Simulation summary

We ran r2SCAN meta-GGA on a substitutional nitrogen impurity (N_O) in an amorphous oxide of Ga and Zn in the atomic ratio 1:1 (at an O site originally bonded to Ga at 1.83 Å, Zn at 1.97 Å, Zn at 2.07 Å, Zn at 2.31 Å) (remark: a learned potential made the glass; not checked against measurements, and a related check on crystals missed; one site in one model) and found that its O vacancy filling energy relative to ½N2 (q = 0 empty, q = -1 filled, EF at the CBM, negative if exothermic) is -0.11 eV and its O vacancy filling energy relative to ½N2 (q = +2 empty, q = -1 filled, EF at the CBM, negative if exothermic) is -1.50 eV. When solid Co(C15H26P)(CO) (C15H26P has SMILES CCP(CC)CC[c-]1c(C)c(C)c(C)c1C) (molecular crystal, space group P212121, 4 formula units per primitive cell) is calculated with rev-vdW-DF2, the D_calc is 1.363 g/cm3, the shortest unit-cell edge is 7.015 Å, the median of the three unit-cell edge lengths is 13.892 Å and the max(a, b, c) is 16.211 Å. When Rh(111) with adsorbed AlH2(N(CH3)3) is calculated with r2SCAN+rVV10//rev-vdW-DF2 (remark: the same calculation in rev-vdW-DF2 missed its lab check; the slab's lower magnetic state isn't used), the formation energy taking Al(s), CH4(g), NH3(g) and H2(g) as the reference states is -1.16 eV. When the reaction C6H6* → cyclo[CCHCHCHCHCH]* + H* on Al-terminated Al3Ti(110) is calculated with optB88-vdW//rev-vdW-DF2 (remark: the same calculation in rev-vdW-DF2 missed its lab check), the intrinsic activation energy of the surface step, from the adsorbed reactant is 1.58 eV and the Ea,app (from the gas-phase reactant) is 0.99 eV. When the reaction [Zn(C2H7O7P2)(H2O)4]⁺(aq) ⇌ [Zn(C2H6O7P2)(H2O)4](aq) + H⁺(aq) (ligand, in any protonation state: 1-hydroxyethane-1,1-diphosphonate) is calculated with PBE0-D3(BJ)/SMD//B3LYP-D4 with 12 explicit outer waters (remark: the same calculation in ωB97M-V/SMD missed its lab check; the method's mean absolute error on like measurements is 2.2 log units), the −log₁₀ Ka (T = 25 °C) is 1.8. We ran PBE0-D3(BJ) on the gas-phase reaction InH2Cl → InH + HCl (remark: not checked against measurements) and found that its ΔH_rxn at 298 K is 128.6 kJ/mol and its molar reaction entropy Δ_rS_m at 298 K and 1 bar is 118 J/(mol K). When the protolytic elimination of H2 from SiH2I2 + HCOOH to form SiHI2OCHO in the gas phase is calculated with CCSD(T)//ωB97X-D3(BJ) (remark: the same calculation in ωB97M-V missed its lab check on activation energies; its basis overbinds saddles with such heavy atoms, so the barrier is probably too low), the activation enthalpy ΔH‡ at 298 K for the singlet pathway from isolated reactants is 93.2 kJ/mol. When an O atom (of a hydroxyl; neighbours Ga at 2.07 Å (which has 5 O), Zn at 2.15 Å (4 O), In at 2.46 Å (5 O); H at 0.970 Å; 0.97 Å from the defect) at interstitial H (charge -1; as a hydroxyl; nearest metals Ga at 2.4 Å, Zn at 2.6 Å, In at 2.8 Å, Zn at 3.3 Å and Zn at 3.4 Å) in a-InGaZnO4 at a low density of 4.75 g/cm³ is calculated with HSE06 ΔSCF on r2SCAN geometries (remark: a learned potential made the glass; metals trap two of the electrons, and in HSE06 such forms are almost never as stable as charge +1; includes a lasting rearrangement of the glass; without the cell's charged background, about 0.2 eV higher per unit of positive charge), the O 1s XPS binding energy shift vs. the mean over O atoms in the defect-free film is 1.35 eV. We ran PBE0-D3(BJ)/SMD//B3LYP-D4 on the wet-etch step in which HF in water breaks the Ge-Si bond of the SiGe cluster model GeH3-SiH3 (3 further explicit waters, etchant at 1 mol/L, direct path with no adduct) (remark: this method missed its lab check; ωB97M-V's barriers for Ge and SiGe are far above those from measured etch rates) and found that its Δ‡G at 25 °C (greatest increase from the reactants or any preceding local minimum) is 168.1 kJ/mol and its log10 of the per-bond transition state theory rate in s⁻¹ at 25 °C in 1 M etchant is -16.7. We ran r2SCAN on r2SCAN+rVV10 geometries on an N atom (bonded to 2 C and Ti; one of 2 alike) of intact adsorbed Ti(NMe2)4 on Ru(0001) with a quarter monolayer of atomic oxygen adsorbed at hcp hollows in a (2×2) arrangement (coverage 0.99 per nm²) and found that its Q_Bader of N (ground state) is -1.25 e, its Bader charge on core-ionised N, counting the hole's positive charge is -1.19 e, its extra electrons in the adsorbate's Bader volumes with the core hole relative to the ground state (overestimate of charge transfer) is 0.69 and its range of initial-state N 1s core-level shifts among like atoms (max − min) is 0.12 eV. We ran PBEsol ΔSCF on r2SCAN+rVV10 geometries on an O atom (bonded to C, and to 3 Mo of the surface) of intact adsorbed acetic acid on adsorbate-free Mo(110) (coverage 0.89 per nm²) and found that its EB(O 1s) (EF = 0, calibrated to one experimental line) is 532.00 eV. When a scandium dopant on a lanthanum site (ScLa) in A-type lanthana (in its lowest form at each charge) is calculated with r2SCAN meta-GGA (remark: not checked against measurements), the ΔV_rel (q = +1, EF = EV) is -3.9 Å^3 and the defect relaxation volume in charge state +1 at EF = E_CBM is -3.6 Å^3. When TaSi2 (tantalum disilicide) (space group P6222, no. 180) (0.2 at.% excess Si) is calculated with RPBE + transition-state theory with r2SCAN vibrations (remark: the same calculation in r2SCAN missed its lab check on diffusion in compounds; a lower path may exist), the activation energy for net-transport (non-tracer) diffusion of Si in the basal plane at 300 °C is 3.13 eV, the log10 of the mass-transport (not tracer) diffusion coefficient of Si in cm²/s at 100 °C in the basal plane is -42.8, the log10 of the mass-transport (not tracer) diffusion coefficient of Si in cm²/s at 300 °C in the basal plane is -28.1 and the log10 of the mass-transport (not tracer) diffusion coefficient of Si in cm²/s at 400 °C in the basal plane is -24.0. When the gas-phase reaction AsCl2(NEtMe) → AsCl2 + NEtMe is calculated with PBE0-D3(BJ), the r(As-N), leaving ligand, reactant geometry is 1.804 Å, the total Wiberg-Mayer bond order to the leaving ligand is 1.00, the relaxed force constant of the dissociating bond is 324 N/m, the total Bader charge of the departing ligand in the reactant complex is -0.40 e and the electronic dissociation energy to frozen fragments is 265 kJ/mol. When dissociation of surface-bound cyclo[C(CH2CH3)(SiCl2)CHCHCHCH] into cyclo[C(CH2CH3)(SiCl)CHCHCHCH]* and Cl* on NiSi2(111) terminated by Si is calculated with optB88-vdW//rev-vdW-DF2 (remark: not checked against measurements), the reaction energy relative to isolated adsorbed species, without coadsorbate interactions is -0.25 eV. When N2 on Te's site in free-standing monolayer 2H-MoTe2 is calculated with r2SCAN+rVV10 (remark: such values missed their lab check), the trap level Et − Ev (1+/2+) is -0.30 eV, the trap depth Ec − Et (1+/2+) is 1.47 eV, the vacuum-referenced (+2/+1) charge transition level is -5.38 eV, the trap level Et − Ev (0/1+) is 0.28 eV, the trap depth Ec − Et (0/1+) is 0.89 eV and the vacuum-referenced (+1/0) charge transition level is -4.79 eV. We ran PBE0-D3(BJ)//ωB97X-D3(BJ) on the gas-phase dissociative electron attachment e⁻ + WCl5(OEt) → WCl5⁻ + OEt (remark: not checked against measurements; a structure keeps a stray imaginary mode) and found that its 0 K thermochemical threshold energy is -0.58 eV. We ran rev-vdW-DF2 with HSE06 band edges on a sodium dopant on a carbon site (NaC) in 3C-silicon carbide (space group F-43m, no. 216) (with the pure elements as reservoirs) (remark: not converged with the cell's size; not checked against measurements) and found that its defect formation energy E^f for a mid-gap Fermi level is 7.74 eV and its most stable charge state with the Fermi level at midgap is 2 e. We ran optB88-vdW on rev-vdW-DF2 geometries on an ordered monolayer of the alcohol C12H26O (R-OH → RO* + H*, R = dodecyl, H* on a surface anion) on anatase-type TiO2 with a clean exposed (101) plane (3.45 molecules per nm², 2 per cell) (remark: not checked against measurements; protons moved, so the layer isn't quite the equation's product) and found that its grafting energy per molecule from the vapour onto the ungrafted surface (favourable when negative) is -2.35 eV. We ran r2SCAN+rVV10 on Si-doped monoclinic ZrO2 (P21/c, 12.5% of cation sites) with the dopants successively filling adjacent cation planes perpendicular to the a axis of the polar phase (stress-free, Zr28Si4O64 cell) (remark: not checked against measurements; the monoclinic phase is strongly distorted) and found that its mean optical dielectric constant is 4.70. We ran PBE0-D3(BJ)//ωB97X-D3(BJ) on gaseous ReI4 (name: rhenium tetraiodide) (remark: not checked against measurements; probably a little low, as the bonds to iodine come out too short) and found that its vertical electron affinity is 2.71 eV and its VDE (anion) is 3.88 eV. When an O vacancy (charge +1; the missing O was bonded to 3 Ga; nearest metals Ga at 1.9 Å, Ga at 2.1 Å, Ga at 2.2 Å, Zn at 2.9 Å and Ga at 3.0 Å) in amorphous Ga-Zn oxide (Ga:Zn = 5:1) is calculated with r2SCAN meta-GGA (remark: not checked against measurements; a learned potential made the glass; it may ionize in a larger cell; this form is never the stable one in HSE06), the overall ESR hyperfine broadening from In, Ga and H nuclei (standard deviation σ) is 75.1 mT, the standard deviation σ of the entire In, Ga and H hyperfine pattern in ESR after removing the nucleus with the largest contribution is 15.1 mT and the spin participation ratio (as a fraction of a cell of about 170 atoms) is 0.059. We ran HSE06 + Boltzmann transport with a constant mean free path on Ti2InN MAX phase (r2SCAN structure) (remark: not checked against measurements) and found that its orbital MR (B ⊥ I, Bλ = 100 T nm, three-axis average) is 1.7 %, its orbital MR (B ⊥ I, Bλ = 1000 T nm, three-axis average) is 44 %, its longitudinal orbital magnetoresistance Δρ/ρ at Bℓ = 100 T nm, averaged over three axes is 0.55 % and its longitudinal orbital magnetoresistance Δρ/ρ at Bℓ = 1000 T nm, averaged over three axes is 9.4 %. We ran HSE06 hybrid DFT on interstitial H near the interface of pseudomorphic Si0.5Ge0.5 on Si(001) (1.4 Å into the Si0.5Ge0.5 from interface 1, bonded to 1 Ge + 1 Si at charge +1, bonded to 1 Si at charge -1, Fermi level at the VBM of Si0.5Ge0.5, against H2 molecules) (remark: one site in one model; not checked against measurements) and found that its formation energy (q = 0) is 1.83 eV and its formation energy (q = -1) is 1.77 eV. We ran LC-ωPBE-D3(BJ)/SMD//B3LYP-D4 on the aqueous oxidation of the Si-Si bond of SiF-Si under the dimer of a nine-atom cage cut from Si(100) and capped with H (a cluster model of silicon) by peracetic acid (3 further explicit waters, etchant at 1 mol/L, multistep oxidation) (remark: this method missed its lab check) and found that its Gibbs free energy of association of the separated reactants into the reactant complex at 25 °C is 28.6 kJ/mol, its ΔG‡(TS1) vs. separated reactants (Si–O formation + H transfer, 25 °C) is 68.5 kJ/mol, its Gibbs free energy of the intermediate (adduct) relative to the separated reactants at 25 °C is 66.7 kJ/mol, its ΔG‡ of TS2 for Si–O formation with Si–Si cleavage, O–O cleavage and H transfer at 25 °C, measured from the separated reactants is 86.4 kJ/mol and its Gibbs energy ΔG of the post-reactive complex relative to the reactants at infinite separation (25 °C) is -483.3 kJ/mol. When Ti on Zr's site in monoclinic ZrO2 (space group P21/c) (charge +1, spin 1/2, about C1 symmetry, nucleus: O with 1 Ti at 2.07 Å and 2 Zr at 2.26 to 2.30 Å, with the most spin) is calculated with r2SCAN on HSE06 geometries (remark: a lower, rearranged state exists), the electric quadrupole interaction constant eQV_zz/h of O-17 is -12.1 MHz and the ∫(ρ↑ − ρ↓) dV over the atom's Voronoi cell is 0.739 electrons. We ran r2SCAN+rVV10 on a shorted capacitor of polar (Pca21) Hf0.5Zr0.5O2 (001) between Ti-ended TiN(111) electrodes (8 cation planes thick, ordered alloy, rock-salt TiN strained to fit the film, abrupt single-domain model, polarization counted from cubic fluorite, with 1/2 F added for each outermost cation at its top interface, polarized toward the top interface) (remark: not checked against measurements; sensitive to spin) and found that its out-of-plane electric field in the film (negative when opposite to the polarization) is -1.1 MV/cm. We ran ωB97M-V//ωB97X-D3(BJ) on gas-phase cleavage of La(NH2)3⁺ into La(NH2)2 and NH2 with charge retention on NH2 (remark: not checked against measurements) and found that its ΔE of dissociation at 0 K is 7.59 eV. We ran r2SCAN+rVV10 on octafluorocyclobutane adsorbed on Si(100)-(2×1), with one F on each dimer atom (coverage 0.85 per nm², intact) (remark: not checked against measurements) and found that its electronic adsorption energy ΔE_ads, exothermic negative is -0.41 eV. We ran r2SCAN-D4//ωB97X-D3(BJ) on the gas-phase dissociative ionization e⁻ + Mo(NtBu)Me2 → Mo(NtBu)Me + CH3⁺ + 2 e⁻ (remark: not checked against measurements) and found that its 0 K thermochemical threshold energy is 12.64 eV. When the dissociative (e,2e) reaction of gas-phase AlOBr leading to neutral AlO and the Br⁺ ion is calculated with ωB97M-V//ωB97X-D3(BJ) (remark: not checked against measurements), the 0 K thermochemical threshold energy is 15.34 eV. When a vacant oxygen site (VO) in HfO2 (hafnia) (space group Pca21, no. 29) (charge -1, spin 1/2, on the O site with 4 Hf at a mean 2.18 Å, about C1 symmetry, nucleus: Hf with 7 O at 2.03 to 2.26 Å, 5.86 Å from the atom with the most spin) is calculated with r2SCAN on HSE06 geometries (remark: the electron may be partly the host's own), the ∫(ρ↑ − ρ↓) dV over the atom's Voronoi cell is 0.004 electrons.